Relaxed structures from a DFT study of C on Si's site near the interface of nitrided SiO2 on the polar faces of 4H-SiC

They can include metastable forms and reference structures, such as a clean host or a free molecule. Learned potentials proposed many of the starting structures, and made any amorphous part.

A periodic cell (C84H3N13O62Si121, charge +1, net moment 1 μB), relaxed in r2SCAN:
283
Lattice="11.0972 0 0 -0.4268 11.089 0 -0.4669 -0.38 26.8402" pbc="T T T"
C 7.977 0.637 0.558
C 2.042 2.029 0.718
C 6.247 6.427 0.743
C 3.242 7.27 0.685
C 10.114 2.876 0.797
C 1.234 4.937 0.798
N 8.123 8.594 0.798
N 5.011 1.37 0.938
N 5.348 9.553 0.88
N 7.059 3.549 0.968
N 4.165 4.25 0.961
N 9.148 5.67 0.969
N 2.508 10.304 0.974
C 9.262 9.07 1.054
N 10.641 11.009 1.086
Si -0.204 6.103 1.153
Si 4.982 7.82 1.284
Si 6.973 10.036 1.294
Si 1.663 0.352 1.435
Si 9.714 1.125 1.353
Si 6.666 1.872 1.37
Si 3.751 2.574 1.37
Si 0.767 3.264 1.419
Si 8.731 4.029 1.433
Si 5.795 4.715 1.431
Si 2.917 5.484 1.404
Si 7.941 6.835 1.395
Si 2.082 8.634 1.402
Si 4.147 10.781 1.397
C 10.132 9.818 1.694
C -0.108 6.365 3.081
C 9.677 1.156 3.24
C 7.985 7.061 3.229
C 4.995 7.771 3.194
C 10.165 9.391 3.191
C 7.146 10.018 3.183
C 1.626 0.413 3.301
C 6.72 1.852 3.258
C 3.724 2.599 3.264
C 0.747 3.342 3.276
C 8.824 4.078 3.29
C 5.856 4.825 3.292
C 2.878 5.567 3.266
C 2.037 8.538 3.272
C 4.168 10.746 3.279
Si 10.549 4.602 3.84
Si 1.592 6.81 3.843
Si 9.719 7.584 3.787
Si 6.289 0.148 3.906
Si 3.323 0.891 3.935
Si 0.308 1.625 3.908
Si 8.407 2.364 3.918
Si 5.433 3.093 3.911
Si 2.457 3.838 3.907
Si 7.56 5.322 3.915
Si 4.579 6.061 3.898
Si 6.7 8.29 3.853
Si 3.744 9.022 3.898
Si 0.783 9.784 3.914
Si 8.827 10.543 3.892
C 10.558 4.611 5.738
C 1.586 6.805 5.748
C 9.707 7.571 5.703
C 6.292 0.147 5.794
C 3.309 0.889 5.813
C 0.305 1.627 5.786
C 8.419 2.368 5.795
C 5.442 3.105 5.792
C 2.456 3.846 5.785
C 7.564 5.342 5.785
C 4.583 6.074 5.781
C 6.706 8.292 5.754
C 3.731 9.018 5.79
C 0.739 9.759 5.784
C 8.837 10.502 5.771
Si 1.593 0.395 6.415
Si 9.696 1.131 6.413
Si 6.716 1.874 6.431
Si 3.737 2.619 6.424
Si 0.739 3.365 6.392
Si 8.847 4.109 6.391
Si 5.858 4.838 6.42
Si 2.875 5.578 6.399
Si -0.121 6.333 6.373
Si 7.998 7.069 6.389
Si 5.006 7.791 6.422
Si 2.018 8.521 6.417
Si 10.126 9.274 6.402
Si 7.135 10.006 6.42
Si 4.156 10.742 6.436
C 1.591 0.381 8.285
C 9.696 1.119 8.28
C 6.713 1.876 8.311
C 3.74 2.623 8.294
C 0.738 3.36 8.272
C 8.84 4.108 8.263
C 5.857 4.837 8.302
C 2.882 5.581 8.278
C -0.128 6.33 8.256
C 7.998 7.062 8.286
C 5.005 7.789 8.307
C 2.014 8.522 8.311
C 10.126 9.271 8.293
C 7.133 10.005 8.304
C 4.15 10.741 8.321
Si -0.11 -0.093 8.938
Si 7.992 0.642 8.943
Si 5.003 1.383 8.95
Si 2.038 2.1 8.889
Si 10.101 2.857 8.867
Si 7.141 3.609 8.934
Si 4.15 4.347 8.948
Si 1.167 5.115 8.88
Si 9.279 5.823 8.922
Si 6.287 6.561 8.939
Si 0.299 8.035 8.946
Si 8.422 8.784 8.94
Si 3.296 7.292 8.956
Si 5.428 9.506 8.956
Si 2.437 10.248 8.959
C 2.048 2.084 10.747
C 10.092 2.85 10.713
C 1.17 5.122 10.742
C -0.104 -0.086 10.84
C 7.993 0.645 10.834
C 4.997 1.38 10.839
C 7.146 3.611 10.827
C 9.28 5.815 10.825
C 6.285 6.558 10.834
C 8.422 8.79 10.831
C 4.152 4.344 10.854
C 3.287 7.284 10.86
C 0.286 8.03 10.854
C 5.42 9.496 10.851
C 2.429 10.241 10.867
Si 0.737 3.351 11.156
Si 9.715 1.157 11.442
Si 6.706 1.886 11.448
Si 8.873 4.079 11.441
Si 7.998 7.059 11.441
Si 1.594 0.408 11.507
Si 3.708 2.615 11.468
Si 5.872 4.836 11.482
Si 2.85 5.555 11.494
Si -0.115 6.29 11.491
Si 4.993 7.762 11.499
Si 1.99 8.507 11.494
Si 10.125 9.291 11.483
Si 7.127 10.01 11.462
Si 4.146 10.738 11.471
C 0.739 3.342 12.88
C 9.731 1.183 13.339
C 6.69 1.895 13.315
C 8.004 7.067 13.305
C 7.117 10.019 13.347
C 3.692 2.622 13.375
C 8.906 4.061 13.36
C 5.909 4.841 13.397
C 2.83 5.515 13.433
C -0.123 6.264 13.447
C 4.974 7.732 13.421
C 1.972 8.495 13.379
C 10.117 9.321 13.392
C 4.142 10.722 13.359
C 1.596 0.427 13.496
Si 0.364 1.851 13.905
Si 8.412 2.369 13.935
Si 2.218 3.747 13.898
Si -0.369 4.394 13.909
Si 7.667 5.341 13.932
Si 3.688 8.993 13.941
Si 6.261 0.17 13.954
Si 3.338 0.898 14.014
Si 5.427 3.137 13.998
Si 9.681 7.592 13.968
Si 6.705 8.273 13.98
Si 8.81 10.565 13.954
Si 4.557 5.972 14.066
Si 1.571 6.742 14.097
Si 0.722 9.753 14.081
C 0.74 3.31 15.201
O 7.958 5.459 15.546
H 6.718 8.266 15.46
O 3.64 0.975 15.638
O 8.393 2.201 15.575
O 3.49 8.95 15.565
O 8.56 10.75 15.589
N 6.306 0.417 15.698
O 4.557 5.684 15.706
N 9.507 7.78 15.681
N 5.377 3.108 15.758
N 0.739 9.436 15.829
N 1.637 6.803 15.879
Si 7.927 0.763 16.206
Si 5.059 1.468 16.303
H 0.724 3.283 16.29
Si 2.138 8.447 16.31
Si 8.995 6.321 16.446
Si 5.012 4.495 16.744
O 10.369 5.45 16.712
Si -0.621 8.782 16.709
Si 0.617 6.263 17.202
O 6.131 5.157 17.726
O 0.034 7.695 17.74
O 7.915 0.871 17.787
O 3.913 3.928 17.841
O 8.236 6.753 17.777
O 2.591 8.431 17.839
O 9.748 9.695 17.831
O 4.906 1.516 17.92
Si 6.879 6.335 18.536
O 1.151 5.662 18.639
O 5.959 7.664 18.677
O 0.295 0.637 18.841
Si 3.998 2.588 18.766
O 2.521 1.984 19.008
Si 10.008 10.466 19.222
Si 7.621 0.38 19.289
O 6.036 10.326 19.337
Si 2.474 8.845 19.381
O 2.088 10.414 19.416
Si 1.727 0.729 19.599
Si 5.542 8.817 19.735
O 9.009 -0.233 19.807
O 7.42 5.805 19.962
O 3.956 8.755 20.009
O 10.113 6.219 20.108
Si 0.656 6.384 20.052
O 1.438 7.826 20.121
O 7.403 1.723 20.162
O 4.643 2.809 20.225
O -0.389 9.78 20.557
Si 8.796 5.509 20.763
O 8.919 3.88 20.891
O 6.244 8.401 21.128
O 1.398 0.837 21.2
Si 7.915 2.691 21.366
O 1.088 5.679 21.46
Si 5.127 2.598 21.746
Si 0.19 10.634 21.831
O 6.545 3.362 21.943
O 5.435 1.051 22.156
O 8.604 6.116 22.249
O 7.558 10.406 22.155
O 8.645 1.806 22.524
Si 6.586 9.168 22.487
O 3.966 3.089 22.75
O 10.503 -0.011 22.785
O 1.232 9.85 22.802
Si 8.95 0.286 22.999
Si 1.272 5.782 23.054
O 5.266 9.754 23.212
O 2.379 6.894 23.442
Si 5.248 0.184 23.505
Si 7.738 6.599 23.502
O 7.324 8.146 23.46
O 1.805 4.351 23.557
O 6.405 5.688 23.676
O 3.685 0.198 23.829
O -0.031 6.166 23.942
Si 3.161 3.63 24.026
Si 2.021 10.318 24.142
O 8.598 -0.066 24.57
O 4.589 7.288 24.749
O 6.094 0.762 24.79
O 4.178 4.652 24.773
Si 5.285 5.822 24.818
O 8.638 6.545 24.834
Si 2.991 7.505 24.795
O 2.583 9.04 24.935
O 1.505 0.075 25.14
O 2.622 2.501 25.062
O -0.079 2.058 25.23
Si 10.061 5.92 25.18
O 8.212 2.267 25.371
O 9.867 4.325 25.369
Si 7.557 0.768 25.503
Si 1.421 1.597 25.678
Si 9.688 2.791 25.806
O 2.466 6.703 26.121
O 6.113 5.804 26.209
H 0.874 4.501 26.55
O -0.564 6.628 26.598

A periodic cell (C84H3N13O62Si121, charge -2), relaxed in r2SCAN:
283
Lattice="11.0972 0 0 -0.4268 11.089 0 -0.4669 -0.38 26.8402" pbc="T T T"
C 7.98 0.64 0.59
C 2.056 2.096 0.738
C 10.122 2.907 0.799
C 1.239 5.049 0.835
C 6.261 6.484 0.776
C 3.238 7.339 0.75
N 8.102 8.687 0.778
N 5.36 9.598 0.915
C -0.288 9.673 0.879
N -0.414 10.995 0.863
N 5.034 1.42 0.959
N 7.096 3.615 0.981
N 4.184 4.302 0.988
N 9.192 5.839 0.951
Si -0.166 6.412 1.041
C 0.265 8.531 0.957
N 2.535 10.357 1.002
Si 9.705 1.1 1.346
Si 5.016 7.883 1.314
Si 7.115 9.918 1.279
Si 6.707 1.917 1.378
Si 3.78 2.626 1.39
Si 0.757 3.364 1.43
Si 8.779 4.183 1.417
Si 5.831 4.782 1.447
Si 2.925 5.539 1.443
Si 7.992 7.123 1.365
Si 2.052 8.697 1.433
Si 4.194 10.809 1.424
Si 1.704 0.411 1.455
C 9.699 1.142 3.231
C -0.107 6.377 3.162
C 5.005 7.804 3.234
C 7.137 10.046 3.231
C 1.598 0.421 3.305
C 6.733 1.883 3.271
C 3.726 2.622 3.287
C 0.748 3.367 3.294
C 8.844 4.121 3.29
C 5.863 4.851 3.318
C 2.885 5.597 3.308
C 7.986 7.078 3.278
C 2.041 8.566 3.298
C 4.171 10.781 3.312
C 10.123 9.307 3.492
Si 10.565 4.662 3.844
Si 6.312 0.161 3.911
Si 3.31 0.905 3.936
Si 0.302 1.641 3.901
Si 8.434 2.389 3.889
Si 5.445 3.12 3.914
Si 2.455 3.866 3.914
Si 7.574 5.372 3.911
Si 4.59 6.095 3.911
Si 1.569 6.838 3.865
Si 9.713 7.604 3.857
Si 6.73 8.319 3.87
Si 3.742 9.045 3.912
Si 0.694 9.765 3.926
Si 8.855 10.481 3.882
C 6.284 0.174 5.819
C 3.302 0.911 5.827
C 0.303 1.638 5.8
C 8.425 2.39 5.794
C 5.441 3.124 5.81
C 2.454 3.866 5.807
C 10.563 4.616 5.769
C 7.561 5.351 5.809
C 4.586 6.094 5.809
C 1.587 6.828 5.792
C 9.691 7.534 5.806
C 6.71 8.31 5.799
C 3.736 9.038 5.818
C 0.77 9.782 5.835
C 8.812 10.54 5.816
Si 1.592 0.403 6.423
Si 9.687 1.142 6.413
Si 6.721 1.893 6.423
Si 3.735 2.637 6.421
Si 0.734 3.375 6.393
Si 8.85 4.125 6.387
Si 5.863 4.856 6.42
Si 2.874 5.603 6.406
Si -0.127 6.34 6.402
Si 7.998 7.074 6.417
Si 5.015 7.813 6.43
Si 2.022 8.547 6.432
Si 10.119 9.285 6.356
Si 7.136 10.033 6.43
Si 4.155 10.764 6.434
C 1.589 0.403 8.31
C 9.697 1.142 8.302
C 6.715 1.894 8.326
C 3.738 2.637 8.309
C 0.739 3.373 8.296
C 8.84 4.122 8.282
C 5.856 4.852 8.324
C 2.883 5.593 8.303
C -0.122 6.336 8.3
C 7.985 7.071 8.33
C 5 7.803 8.334
C 2.016 8.536 8.345
C 10.123 9.287 8.306
C 7.126 10.02 8.336
C 4.146 10.758 8.34
Si -0.116 -0.082 8.934
Si 7.994 0.656 8.944
Si 5.004 1.398 8.948
Si 2.036 2.115 8.895
Si 10.101 2.872 8.873
Si 7.142 3.625 8.936
Si 4.151 4.36 8.949
Si 1.169 5.127 8.892
Si 9.277 5.837 8.93
Si 0.293 8.054 8.946
Si 8.422 8.8 8.941
Si 6.281 6.576 8.952
Si 3.294 7.307 8.964
Si 5.425 9.521 8.962
Si 2.432 10.264 8.962
C 10.09 2.866 10.733
C 2.046 2.099 10.766
C 7.143 3.625 10.845
C 1.17 5.132 10.765
C 9.276 5.827 10.847
C 8.418 8.804 10.85
C -0.108 -0.071 10.855
C 7.991 0.66 10.852
C 4.996 1.394 10.853
C 4.15 4.355 10.871
C 6.278 6.57 10.86
C 3.283 7.296 10.883
C 0.282 8.045 10.873
C 5.414 9.508 10.872
C 2.425 10.256 10.885
Si 0.735 3.363 11.164
Si 9.712 1.171 11.445
Si 8.87 4.091 11.446
Si 7.994 7.073 11.443
Si 1.589 0.422 11.505
Si 6.704 1.899 11.451
Si 3.706 2.627 11.47
Si 5.868 4.847 11.487
Si 2.847 5.566 11.496
Si -0.117 6.304 11.489
Si 4.988 7.775 11.507
Si 1.986 8.521 11.495
Si 10.121 9.306 11.482
Si 7.124 10.023 11.464
Si 4.141 10.752 11.473
C 0.734 3.352 12.893
C 6.686 1.905 13.329
C 7.998 7.079 13.316
C 9.726 1.195 13.356
C 3.687 2.632 13.388
C 8.901 4.072 13.377
C 5.902 4.85 13.413
C 2.823 5.526 13.441
C 4.968 7.743 13.441
C 1.968 8.51 13.391
C 10.113 9.336 13.402
C 7.112 10.03 13.36
C 4.136 10.735 13.371
C 1.59 0.44 13.511
C -0.127 6.276 13.456
Si 0.358 1.862 13.915
Si 8.406 2.38 13.946
Si 2.213 3.76 13.904
Si -0.374 4.407 13.914
Si 7.66 5.352 13.934
Si 3.685 9.006 13.947
Si 6.256 0.179 13.957
Si 3.33 0.908 14.019
Si 5.42 3.143 13.999
Si 9.678 7.605 13.961
Si 6.701 8.284 13.986
Si 8.806 10.576 13.959
Si 4.547 5.98 14.07
Si 1.567 6.757 14.089
Si 0.716 9.769 14.082
C 0.737 3.325 15.214
H 6.719 8.277 15.469
O 8.381 2.208 15.592
O 7.946 5.474 15.553
O 3.487 8.966 15.576
O 8.555 10.757 15.601
N 6.297 0.418 15.708
O 3.628 0.977 15.652
O 4.522 5.678 15.714
N 9.506 7.797 15.678
N 5.363 3.103 15.765
N 0.732 9.454 15.839
N 1.629 6.821 15.874
Si 7.918 0.766 16.212
Si 5.049 1.467 16.307
H 0.722 3.3 16.304
Si 2.129 8.463 16.305
Si 8.985 6.344 16.433
Si 4.99 4.487 16.737
O 10.352 5.463 16.707
Si -0.625 8.792 16.708
Si 0.606 6.276 17.179
O 6.127 5.152 17.687
O 0.02 7.698 17.739
O 7.905 0.862 17.795
O 8.22 6.796 17.755
O 2.575 8.452 17.838
O 9.741 9.697 17.836
O 4.898 1.509 17.927
O 3.911 3.922 17.859
Si 6.878 6.317 18.504
O 1.157 5.655 18.594
O 5.942 7.632 18.677
O 0.297 0.63 18.837
Si 3.999 2.58 18.783
O 2.518 1.977 19.023
Si 10.008 10.462 19.229
Si 7.615 0.367 19.298
O 6.038 10.3 19.332
Si 2.462 8.842 19.386
O 2.089 10.415 19.445
Si 1.718 0.726 19.619
Si 5.538 8.792 19.736
O 9.008 -0.236 19.809
O 7.449 5.699 19.869
Si 0.684 6.343 20.029
O 3.949 8.74 19.998
O 10.143 6.162 20.139
O 1.422 7.814 20.1
O 7.398 1.711 20.163
O 4.645 2.79 20.238
O -0.387 9.778 20.556
Si 8.788 5.469 20.753
O 8.933 3.844 20.927
O 6.242 8.36 21.114
O 1.363 0.844 21.208
Si 7.912 2.66 21.391
O 1.24 5.598 21.352
Si 5.128 2.586 21.77
O 6.547 3.357 21.935
Si 0.167 10.631 21.851
O 7.542 10.35 22.143
O 5.452 1.047 22.174
O 8.439 6.156 22.151
O 8.61 1.748 22.533
Si 6.548 9.131 22.491
O 10.465 -0.038 22.782
O 3.966 3.076 22.755
O 1.217 9.859 22.806
Si 8.907 0.227 23.031
Si 1.216 5.687 22.972
O 5.205 9.732 23.139
Si 5.233 0.158 23.516
O 1.793 4.289 23.505
Si 7.618 6.544 23.471
O 2.156 6.878 23.511
O 7.23 8.102 23.481
O 6.292 5.632 23.637
O -0.256 5.912 23.565
O 3.662 0.197 23.79
Si 3.139 3.598 24.038
Si 2.011 10.315 24.16
O 8.551 -0.17 24.57
O 4.491 7.243 24.58
O 8.56 6.398 24.734
O 6.082 0.668 24.807
O 4.121 4.624 24.792
Si 5.216 5.814 24.829
Si 2.914 7.476 24.803
Si 9.983 5.716 24.942
O 2.579 9.031 24.912
O 2.599 2.46 25.041
O 9.747 4.142 25.128
O 1.518 0.056 25.172
O -0.095 1.968 25.244
O 8.197 2.142 25.367
Si 7.542 0.663 25.566
Si 1.409 1.58 25.722
Si 9.657 2.704 25.805
O 6.027 5.866 26.202
O -0.426 6.371 26.202
O 2.506 6.723 26.171
H 0.912 4.585 26.591

A periodic cell (C84H3N13O62Si121, charge -4), relaxed in r2SCAN:
283
Lattice="11.0972 0 0 -0.4268 11.089 0 -0.4669 -0.38 26.8402" pbc="T T T"
C 7.974 0.636 0.597
C 2.058 2.108 0.743
C 10.125 2.92 0.796
C 1.242 5.083 0.83
C 6.259 6.485 0.783
C 3.268 7.345 0.777
N 8.058 8.678 0.768
N 9.2 5.858 0.917
C 0.272 8.506 0.943
N 5.352 9.604 0.922
C 10.674 9.62 0.858
N -0.397 10.996 0.883
N 5.032 1.424 0.961
N 7.101 3.619 0.978
N 4.186 4.305 0.993
Si -0.157 6.513 0.964
N 2.529 10.362 1.003
Si 9.736 1.08 1.337
Si 5.025 7.888 1.333
Si 7.105 9.922 1.287
Si 1.67 0.398 1.444
Si 6.71 1.92 1.38
Si 3.777 2.629 1.395
Si 0.758 3.392 1.426
Si 8.795 4.202 1.409
Si 5.834 4.782 1.446
Si 7.996 7.119 1.361
Si 2.037 8.692 1.43
Si 4.178 10.81 1.431
Si 2.928 5.552 1.452
C 9.704 1.149 3.23
C -0.1 6.376 3.197
C 5.014 7.81 3.247
C 7.141 10.051 3.235
C 1.605 0.425 3.309
C 6.738 1.889 3.273
C 3.729 2.627 3.292
C 0.751 3.375 3.293
C 8.852 4.132 3.285
C 5.868 4.857 3.318
C 2.89 5.602 3.315
C 7.994 7.08 3.277
C 2.05 8.57 3.309
C 4.175 10.786 3.317
C 10.127 9.309 3.508
Si 6.315 0.166 3.912
Si 3.31 0.907 3.937
Si 0.309 1.645 3.897
Si 8.444 2.396 3.883
Si 5.448 3.124 3.914
Si 2.458 3.872 3.917
Si 10.575 4.677 3.85
Si 7.582 5.376 3.911
Si 4.594 6.099 3.916
Si 1.567 6.843 3.872
Si 9.727 7.599 3.86
Si 6.74 8.321 3.873
Si 3.743 9.05 3.918
Si 0.703 9.769 3.925
Si 8.863 10.488 3.883
C 6.29 0.179 5.821
C 3.307 0.915 5.831
C 0.309 1.641 5.799
C 8.43 2.396 5.793
C 5.445 3.128 5.811
C 2.457 3.869 5.81
C 10.566 4.614 5.778
C 7.567 5.354 5.811
C 4.592 6.097 5.814
C 1.597 6.832 5.803
C 9.694 7.537 5.815
C 6.719 8.313 5.802
C 3.745 9.043 5.825
C 0.777 9.786 5.838
C 8.816 10.547 5.818
Si 1.596 0.406 6.426
Si 9.693 1.147 6.415
Si 6.728 1.898 6.423
Si 3.739 2.641 6.425
Si 0.737 3.377 6.396
Si 8.857 4.128 6.393
Si 5.868 4.86 6.424
Si 2.879 5.606 6.413
Si -0.121 6.341 6.405
Si 8.006 7.077 6.423
Si 5.022 7.817 6.433
Si 2.029 8.55 6.436
Si 10.124 9.289 6.354
Si 7.142 10.037 6.431
Si 4.16 10.768 6.438
C 1.593 0.408 8.314
C 9.703 1.147 8.305
C 6.721 1.899 8.325
C 3.743 2.641 8.314
C 0.744 3.376 8.296
C 8.845 4.125 8.288
C 5.861 4.855 8.327
C 2.888 5.595 8.31
C -0.116 6.338 8.306
C 7.99 7.074 8.336
C 5.006 7.806 8.336
C 2.021 8.54 8.345
C 10.128 9.293 8.308
C 7.131 10.023 8.334
C 4.151 10.762 8.343
Si -0.11 -0.078 8.943
Si 7.998 0.659 8.946
Si 2.038 2.122 8.904
Si 10.11 2.876 8.882
Si 7.148 3.63 8.942
Si 1.173 5.127 8.904
Si 9.283 5.84 8.939
Si 8.428 8.804 8.944
Si 5.01 1.402 8.953
Si 4.155 4.363 8.958
Si 6.286 6.579 8.958
Si 3.299 7.312 8.969
Si 0.299 8.059 8.951
Si 5.431 9.525 8.967
Si 2.436 10.266 8.967
C 10.101 2.873 10.742
C 7.995 0.66 10.849
C 2.049 2.108 10.772
C 7.149 3.63 10.848
C 1.175 5.133 10.778
C -0.101 -0.063 10.863
C 5.005 1.399 10.853
C 4.157 4.358 10.877
C 9.282 5.83 10.854
C 6.283 6.576 10.864
C 3.29 7.3 10.882
C 0.289 8.052 10.873
C 8.423 8.809 10.853
C 5.42 9.515 10.874
C 2.43 10.256 10.881
Si 0.741 3.366 11.193
Si 8.002 7.077 11.447
Si 1.608 0.431 11.518
Si 9.712 1.182 11.454
Si 6.714 1.902 11.454
Si 3.705 2.624 11.481
Si 8.877 4.09 11.458
Si 5.872 4.85 11.489
Si 2.85 5.572 11.505
Si -0.107 6.308 11.498
Si 4.989 7.781 11.509
Si 1.993 8.524 11.498
Si 10.129 9.311 11.485
Si 7.128 10.028 11.465
Si 4.14 10.757 11.478
C 0.737 3.342 12.925
C 6.684 1.904 13.332
C 8.002 7.082 13.321
C 9.721 1.199 13.357
C 3.688 2.634 13.392
C 8.904 4.074 13.387
C 5.905 4.848 13.417
C 2.828 5.529 13.441
C 4.974 7.741 13.441
C 1.97 8.514 13.398
C 10.118 9.338 13.407
C 7.119 10.032 13.363
C 4.143 10.731 13.376
C 1.598 0.442 13.507
C -0.123 6.276 13.457
Si 8.407 2.38 13.933
Si 2.223 3.762 13.934
Si -0.372 4.407 13.932
Si 7.662 5.352 13.933
Si 3.691 9.005 13.94
Si 6.255 0.176 13.954
Si 3.334 0.908 13.999
Si 0.355 1.84 13.962
Si 5.415 3.139 13.996
Si 9.686 7.606 13.95
Si 6.704 8.286 13.985
Si 8.816 10.582 13.963
Si 4.548 5.982 14.065
Si 1.57 6.756 14.076
Si 0.718 9.781 14.084
C 0.738 3.318 15.245
H 6.721 8.277 15.469
O 3.619 0.97 15.648
O 8.373 2.208 15.589
O 7.935 5.477 15.56
O 3.498 8.952 15.577
O 8.544 10.752 15.61
N 6.294 0.413 15.712
O 4.529 5.687 15.72
N 9.52 7.793 15.677
N 5.362 3.099 15.768
N 0.744 9.454 15.848
N 1.627 6.816 15.877
Si 7.912 0.769 16.204
Si 5.04 1.461 16.293
H 0.723 3.298 16.337
Si 2.135 8.455 16.296
Si 8.982 6.348 16.426
Si 4.983 4.484 16.725
O 10.337 5.464 16.743
Si -0.614 8.79 16.703
Si 0.604 6.276 17.173
O 6.119 5.143 17.689
O 8.207 6.817 17.742
O 0.025 7.699 17.747
O 7.904 0.865 17.794
O 2.582 8.449 17.836
O 9.746 9.691 17.837
O 4.886 1.5 17.921
O 3.908 3.922 17.861
Si 6.877 6.311 18.489
O 1.163 5.654 18.591
O 5.933 7.62 18.685
O 0.29 0.633 18.842
Si 3.997 2.575 18.773
O 2.514 1.978 19.03
Si 10.006 10.458 19.225
Si 7.616 0.367 19.291
O 6.041 10.296 19.332
Si 2.461 8.842 19.378
O 2.083 10.415 19.444
Si 1.713 0.726 19.619
Si 5.536 8.788 19.735
O 9.006 -0.241 19.807
O 7.465 5.672 19.839
Si 0.696 6.339 20.021
O 3.947 8.748 19.999
O 1.423 7.817 20.1
O 7.402 1.709 20.163
O 4.646 2.78 20.23
O 10.154 6.153 20.156
O -0.39 9.778 20.557
Si 8.787 5.468 20.753
O 8.933 3.844 20.95
O 6.236 8.353 21.113
O 1.356 0.844 21.209
O 1.28 5.59 21.329
Si 7.908 2.655 21.398
Si 5.123 2.58 21.765
O 6.54 3.354 21.93
Si 0.159 10.631 21.854
O 8.389 6.187 22.119
O 7.537 10.335 22.141
O 5.452 1.044 22.173
O 8.595 1.735 22.537
Si 6.533 9.125 22.492
O 3.958 3.069 22.744
O 10.452 -0.04 22.778
O 1.209 9.861 22.808
Si 8.893 0.214 23.04
Si 1.189 5.664 22.951
O 5.185 9.732 23.122
Si 5.225 0.155 23.517
O 1.801 4.287 23.492
O -0.323 5.81 23.45
Si 7.591 6.539 23.464
O 2.044 6.889 23.544
O 7.192 8.094 23.494
O 6.278 5.613 23.634
O 3.652 0.2 23.777
Si 3.134 3.583 24.037
Si 2.004 10.318 24.165
O 4.437 7.205 24.47
O 8.533 -0.199 24.569
O 8.556 6.385 24.702
O 6.077 0.651 24.805
O 4.125 4.593 24.795
Si 5.19 5.811 24.818
Si 2.881 7.468 24.801
Si 9.969 5.667 24.876
O 2.59 9.033 24.897
O 2.59 2.444 25.025
O 9.687 4.104 25.073
O 1.511 0.058 25.171
O -0.096 1.969 25.24
O 8.196 2.107 25.364
Si 7.535 0.636 25.585
Si 1.402 1.578 25.741
Si 9.648 2.691 25.808
O -0.372 6.324 26.079
O 5.985 5.922 26.189
O 2.553 6.727 26.185
H 0.936 4.605 26.59
